Calculated properties

We ran DFT (r2SCAN) on Pd8PtSb2 (Immm) and found that its states at the Fermi level is 0.53 per eV per atom.

We ran DFT (r2SCAN) on Ba2PtGa3 (Pmm2) and found that its volume is 28 Å³/atom.

We ran r2SCAN+rVV10 on CrHf3Se8 (R-3m) and found that its field gradient Vzz (Cr) is -2.24 ×10²¹ V/m², its field gradient's asymmetry (Cr) is 0.00, its quadrupole coupling size (Cr) is 8.14 MHz, its highest NQR line (Cr) is 4.07 MHz, its field gradient Vzz (Hf) is -5.36 ×10²¹ V/m² and its field gradient's asymmetry (Hf) is 0.74.

We ran DFT (r2SCAN) on the 119Sn Mössbauer spectrum of BaGaSn (P-6m2) and found that its isomer shift against CaSnO3 or SnO2 (Sn) is 1.87 mm/s, its quadrupole splitting (Sn) is 0.95 mm/s, its field gradient Vzz (Sn) is -11.4 ×10²¹ V/m² and its field gradient's asymmetry (Sn) is 0.00.

When Ba3Ag3Al8 (Immm) is calculated with DFT (r2SCAN), the plasma frequency is 2.98 eV, the rms Fermi velocity is 5.20 ×10⁵ m/s, the resistivity times mean free path is 30.2 ×10⁻¹⁶ Ω m², the lowest plasma frequency is 2.86 eV, the highest plasma frequency is 3.14 eV and the resistivity times mean free path along best axis is 26.4 ×10⁻¹⁶ Ω m².

When LaRu2Zn2C (P4/mmm) is calculated with DFT (r2SCAN), the states at the Fermi level is 0.46 per eV per atom.

When KNa2P3O9 (P-1) is calculated with DFT (r2SCAN), the calculated band gap is 6.0 eV.

We ran DFT (r2SCAN) on UFe4Al8 (I4/mmm) and found that its magnetisation is 0.13 T and its spin polarisation at Fermi level is 9 %.

We ran DFT (r2SCAN) on LiBiZnO4 (Imma) and found that its mean Bader basin volume (Li) is 3.5 Å³, its mean Bader basin volume (Bi) is 12.7 Å³, its mean Bader basin volume (Zn) is 8.9 Å³ and its mean Bader basin volume (O) is 15.2 Å³.

When Li6Fe2O7 (P-1) is calculated with r2SCAN+U shifted to the HSE06 gap, the refractive index at 589 nm (at 33° from b) is 2.10, the refractive index at 589 nm (at 8° from c) is 2.39 and the refractive index at 589 nm (at 28° from a) is 2.53.

When C10H16Br2N2Ni (P-1) is calculated with hybrid DFT (HSE06), the calculated band gap is 3.8 eV.

We ran DFT (r2SCAN) on HfNbMn2 (I4/mmm) and found that its absorption of a small sphere in water (400 to 700 nm) is 11 μm²/μm³ and its absorption of a small sphere in water (700 to 1350 nm) is 3.3 μm²/μm³.